First-principles data

r²SCAN predicts that a pair made of a N atom occupying a C lattice site and O at an interstitial site in 4H-silicon carbide [P6_3mc] (4H polytype, charge +1, Cs symmetry, atom: the defect's N, with 4 Si and 1 O as neighbours) has an ωE (stiffest axis, all other atoms clamped) of 728 1/cm, a ν̃_E (intermediate-stiffness axis, all other atoms fixed) of 705 1/cm and a lowest principal Einstein frequency of the atom with the rest of the lattice held fixed of 518 1/cm.

HSE06 gives Li adsorbed on free-standing single-layer InSe (remark: a carrier spreads over the cell; such sites, shapes and spins missed their lab check) a net magnetic moment from spin at q = 0 of 1 μB, a distance from Li to the nearest Se atom, charge state q = 0 of 2.58 Å, a h_Li above the outer atomic plane (q = 0) of 1.17 Å and a Bader charge of the Li atom in charge state 0 of 0.90 e.

DD-RSH-CAM predicts that substitutional Ca in Ge (germanium) has a shortest Ca–Ge separation, defect charge 0 of 2.74 Å, a magnitude of the Ca displacement from its lattice site for defect charge 0 of 1.31 Å, a shortest Ca–Ge separation, defect charge -1 of 2.78 Å, a magnitude of the Ca displacement from its lattice site for defect charge -1 of 1.24 Å, a shortest Ca–Ge separation, defect charge -2 of 2.80 Å and a magnitude of the Ca displacement from its lattice site for defect charge -2 of 1.24 Å.

scalar-relativistic Hartree-Fock predicts that an isolated pair of neutral P and Br atoms (lowest electronic state found, relative to the separate atoms) (remark: not checked against measurements) has a pair interaction energy at an interatomic distance of 1.8 Å of 0.745 eV and a pair interaction energy at an interatomic distance of 2 Å of -1.087 eV.

PBE0-D3(BJ)/SMD//B3LYP-D4 with no outer waters predicts that the aqueous equilibrium [Ni(C2H3O2)(H2O)5]⁺ + C2H3O2⁻ ⇌ [Ni(C2H3O2)2(H2O)3] + 2 H2O (ligand, in any protonation state: acetate) (remark: the same calculation in ωB97M-V/SMD missed its lab check; the method's mean absolute error on like measurements is 8.8 log units) has a log stability constant (log₁₀ K) at 25 °C of 6.2.

RPBE predicts that Al-V divacancy in Al3V [I4/mmm] (D022 structure) (remark: the same calculation in r2SCAN missed its lab check on diffusion in compounds; a lower path may exist; uses lower magnetic states in which it wasn't relaxed) has an in-plane migration energy Em (⊥ c) of 1.91 eV, an Ea for diffusion in the a–b plane, formation energy included, stoichiometric material at 300 °C of 4.50 eV, a c-axis migration barrier of 2.61 eV, a defect formation energy plus migration barrier along the c axis, stoichiometric crystal at 300 °C of 5.20 eV and a migration energy along c, referenced to the lowest-energy metastable state on the migration path of 2.48 eV.

B2GP-PLYP-D3(BJ)//ωB97X-D3(BJ) gives gaseous Si(NsBu2) (name: (di-sec-butylamido)silicon) (remark: not checked against measurements; a ground state's spin is unsure) an adiabatic electron affinity (AEA) of 0.15 eV and an E(neutral) − E(anion) at the anion's equilibrium geometry of 0.24 eV.

rev-vdW-DF2//r2SCAN+rVV10 predicts that the removal of one surface atom as GeH(g) on Si0.5Ge0.5(100), with OH on each dimer's Si and H on its Ge, on alternate sides of the row (1.23 nm² cell) (remark: not checked against measurements; an upper bound; one random arrangement of the alloy) has an E_rem, lowest value among the sites found, any ligands sourced from the surface of 5.09 eV.

r2SCAN + a Boltzmann size-effect model predicts that LiPtGa2 [Fm-3m] ((110) top surface, current in that plane and perpendicular to [1-10], single crystal with fully diffuse surfaces) (remark: not checked against measurements; its bulk resistivity comes from a calculation that missed its lab check) has a thin-film resistivity at 295 K and 5 nm thickness of 19.7 μΩ cm, a thin-film resistivity at 295 K and 10 nm thickness of 15.5 μΩ cm and a thin-film resistivity at 295 K and 20 nm thickness of 13.1 μΩ cm.

LDA gives Al-doped, O-deficient Pca2_1 Hf0.5Zr0.5O2 with Al on 6.25% of cation sites and O vacancies on 1.56% (charge-compensating) plus 3.12% (uncompensated) of the O sites (stress-free, one quasi-random Hf15Zr15Al2O61 cell, uniform polarization reversal with the polar and spacer layers swapping roles) (remark: not checked against measurements; an electronic state is unsure) an energy of the switched state referenced to the as-built state, dopants staying on the same sites of 51.6 meV per formula unit and a ½ΔP on switching, c-axis component of 49.4 μC/cm².

HSE06 gives an N vacancy with added O near the interface of Al2O3 on GaN(0001) (1.5 Å into the GaN from interface 1, the Ga face, (0001), of GaN against Al2O3) (remark: one site in one model; not checked against measurements) a detachment energy of oxygen as a free atom, with the charge state staying at 0 of 6.94 eV and a detachment energy of oxygen as a free atom, with the charge state staying at -1 of 6.82 eV.

rev-vdW-DF2 predicts that the reaction Co(iPr-dad)2* → Co(iPr-dad)* + iPr-dad* on Al/Co-terminated CoAl(110) (iPr-dad: 1,4-diisopropyl-1,4-diazabutadiene) (remark: this method missed its lab check; DFT didn't follow the whole path) has an activation energy from the adsorbed reactant of 0.69 eV and a transition-state energy relative to the gas-phase reactant of -1.39 eV.

HSE06 on r2SCAN geometries predicts that an O atom (bonded to 4 In at 2.17 to 2.35 Å) in amorphous In-Ga-O with In:Ga = 3:1 (defect-free, quenched sample 3) (remark: such values missed their lab check; a learned potential made the glass) has a ¹⁷O NMR quadrupolar coupling parameter C_Q of 2.65 MHz.

r²SCAN gives an O atom (bonded to 3 In; 3.70 Å from the defect) at an O vacancy (charge 0; the missing O was bonded to 3 In; nearest metals In at 1.7 Å, In at 2.0 Å, In at 2.6 Å, In at 3.8 Å and In at 3.8 Å) in non-crystalline In2O3 (remark: such values missed their lab check; a learned potential made the glass; it may ionize in a larger cell) a ¹⁷O NMR quadrupolar coupling parameter C_Q of 5.02 MHz and an asymmetry parameter of the nuclear quadrupole interaction of 0.35.

RPBE gives interstitial H at the (112)[1-10] symmetric tilt grain boundary in C11b MoSi2 (one solute atom per 0.82 nm²) (remark: not checked against measurements) a ground-state-site segregation energy from an interstitial site in bulk MoSi2 (negative if energetically favourable) of -0.90 eV.

PBEsol on HSE06 geometries predicts that a pair made of a C atom occupying a Si lattice site and H at an interstitial site in α-quartz silica (charge 0, spin 1/2, about C1 symmetry) (remark: this charge is never the stable one) has a N↑ − N↓ summed over all C atoms of 0.63 electrons, a N↑ − N↓ summed over all H atoms of 0.01 electrons, a N↑ − N↓ summed over all O atoms of 0.33 electrons and a N↑ − N↓ summed over all Si atoms of 0.03 electrons.

HSE06 on r2SCAN geometries predicts that a Ga atom (bonded to 4 O at 1.83 to 1.93 Å) in amorphous In-Ga-Zn oxide (In:Ga:Zn = 2:2:1) (defect-free, quenched sample 1) (remark: such values missed their lab check; a learned potential made the glass) has a nuclear quadrupole coupling constant C_Q of ⁷¹Ga of 20.4 MHz.

r2SCAN+rVV10 predicts that a TaN(001)/Pca2_1-Hf0.5Zr0.5O2(001)/TaN(001) capacitor under short-circuit boundary conditions (8 cation planes thick, ordered alloy, rock-salt TaN strained to fit the film, abrupt single-domain model, polarization counted from cubic fluorite, planes counted from the interface that the polarization points away from) (remark: not checked against measurements; the electrode is strained by up to 6.9%) has a DOS at the Fermi level in cation layer 1 of 0.032 per eV per cation, a DOS at the Fermi level in cation layer 2 of 0.0015 per eV per cation, a DOS at the Fermi level in cation layer 3 of 0.00015 per eV per cation, a DOS at the Fermi level in cation layer 4 of 3e-05 per eV per cation, a DOS at the Fermi level in cation layer 5 of 0.00012 per eV per cation and a DOS at the Fermi level in cation layer 6 of 0.0015 per eV per cation.

LAK ΔSCF on r2SCAN geometries predicts that an In atom (neighbours O at 2.06, 2.12, 2.13, 2.17 and 2.51 Å; nearest metal In at 3.12 Å; 2.24 Å from the defect) at an O vacancy (charge +2; the missing O was bonded to 4 In; nearest metals In at 2.2 Å, In at 2.5 Å, In at 2.6 Å, In at 2.6 Å and In at 3.7 Å) in amorphous In-Ga-Zn-O (In:Ga:Zn = 10:1:1) (remark: not checked against measurements; a learned potential made the glass; without the cell's charged background, about 0.2 eV higher per unit of positive charge) has an In 3d binding energy relative to the average for indium in the defect-free film of 0.57 eV.

r2SCAN+rVV10 gives the reaction 1/2 Cl2(g) → Cl(surface) on bare Al(111) following chlorine adsorption, 3.6 × 10¹⁴ cm⁻² Cl added (0.83 nm² cell) (remark: this method missed its lab check; a rebuilt layer, which a real surface needn't reach) an average reaction energy from zero to this coverage of -2.19 eV and a mean ΔE_rxn from 1.2 nm⁻² up to this coverage of -2.18 eV.

HSE06 predicts that V_O with 2 added H near the a-Al2O3/a-InGaZnO4 interface (6.6 Å into the amorphous InGaZnO4 from interface 2) (remark: one site in one model; the passivant doesn't stay bonded at the defect; this method missed its lab check) has an isotropic In-115 hyperfine coupling constant of the atom with the largest spin density, charge state +3 of 3254.7 MHz.

r2SCAN+rVV10 on rev-vdW-DF2 geometries gives an ordered monolayer of the thiol C4H10S (R-SH → RS* + H*, R = butyl, H* on a surface anion) on bare wurtzite ZnO(10-10) (remark: this kind of calculation missed its lab check) an energetically most favorable coverage on a per-molecule basis (out of 2.98, 3.98 and 4.47) of 2.98 molecules/nm².

r²SCAN gives ZrO2:Sc (Pca2₁, 6.25% cation-site substitution, 1.56% of O sites vacant for charge balance) (clamped to the polar phase's (111) plane at 0% biaxial strain, in its own lowest orientation, one quasi-random Zr30Sc2O63 cell) (remark: not checked against measurements) an energy difference from the polar Pca2_1 film, E − E_film(Pca2_1) of -0.3 meV per formula unit.

HSE06 on r2SCAN+rVV10 geometries gives polar orthorhombic (Pca21) HfO2 with Zr on 75% of the cation sites, with the dopants filling adjacent cation planes in turn, normal to the polar phase's c axis (stress-free, Zr24Hf8O64 cell, uniform polarization reversal with the polar and spacer layers swapping roles) (remark: another path to the same state is lower) a calculated band gap Eg (at the transition state) of 6.27 eV.

ωB97M-V/SMD//B3LYP-D4 with no outer waters gives [Ru(C6H5O7)(OH)(H2O)2]- in aqueous media (octahedral, doublet, ligand bound by 1 alcohol O and 2 carboxyl O, protonated at carboxyl O; ligand, in any protonation state: citrate) a HOMO level of -8.427 eV, an ε_LUMO (orbital may be diffuse) of 0.094 eV, a continuum solvation energy of -361.5 kJ mol⁻¹ and a dipole moment about the center of mass of 15.68 D.

PBE0-D3(BJ)/SMD//B3LYP-D4 gives the aqueous cleavage of the Si-N bond of Si(CH2SiH3)(OH)2-NHSiH3 (a cluster model of SiCN) by F⁻ (3 further explicit waters, etchant at 1 mol/L, associative path) (remark: this method missed its lab check; in ωB97M-V/SMD it lies below a neighboring minimum, so is no barrier from that side) a relative Gibbs energy of TS3 (Si-N scission and H transfer, 25 °C, separated reactants = 0) of 62.4 kJ mol⁻¹.

ωB97M-V//ωB97X-D3(BJ) predicts that the gas-phase dissociation InF2⁺ → InF + F⁺ (remark: not checked against measurements) has an energy of dissociation at 0 K of 10.99 eV.

ωB97M-V//ωB97X-D3(BJ) predicts that gaseous HfCl3(acac) (name: (acetylacetonato)trichlorohafnium) (remark: not checked against measurements) has a vertical IP of 9.76 eV, an IE_ad of 9.18 eV, an EA_vert of 1.09 eV, an adiabatic electron affinity (AEA) of 1.66 eV and an E(neutral) − E(anion) at the anion's equilibrium geometry of 2.12 eV.

PBEsol + Landauer transport predicts that Ru on the Sc site at the Σ5 (310)[001] symmetric tilt grain boundary of L1_2 Al3Sc (1.89 solute atoms per nm²) (remark: the same calculation in r2SCAN missed its lab check on pure metals' clean boundaries; may not be converged) has an excess specific resistance relative to the clean boundary of 0.44 fΩ m², a RA of 2.20 fΩ m², a mean electron reflectivity of 56.1 % and a Landauer G/A of 0.2552 ×10¹⁵ S/m².

rev-vdW-DF2 predicts that an adatom of Se on free-standing monolayer 1T-SnSe2 has a stable charge state at midgap Fermi level of 0.00 e.

ωB97M-V/SMD//B3LYP-D4 gives HCl-induced splitting of Ti(OH)2F-OTi(OH)3 (TiO2 model cluster) at its Ti–O bond under aqueous conditions (3 further explicit waters, etchant at 1 mol/L, its parts already together, a path on which the metal first binds the new group) (remark: this method missed its lab check; the metal has fewer neighbors than in many solids, so may react far more easily than its film; the metal may hold too few waters; ωB97M-V's barriers on metals are below measured ones; forms with a further bridge, which can be much lower, were left out) a contribution of the gas-phase electronic energy to Δ‡G at T = 25 °C of 9.3 kJ mol⁻¹, an implicit-solvent correction to the activation free energy at 25 °C of 27.5 kJ mol⁻¹, a zero-point component ΔE_ZPE of the Gibbs activation energy at 25 °C of -6.0 kJ mol⁻¹, a thermal enthalpy component of the free energy barrier at 25 °C of -1.4 kJ mol⁻¹ and a -TΔS term in the Gibbs free energy barrier at 25 °C of 2.3 kJ mol⁻¹.

PBEsol predicts that B solute at the hcp Ru (21-31) twin boundary (1.07 solute atoms per nm²) (remark: the same calculation in r2SCAN missed its lab check) has a lowest segregation energy E_seg,min with respect to the most stable solute site in bulk Ru (negative if bound) of -2.46 eV.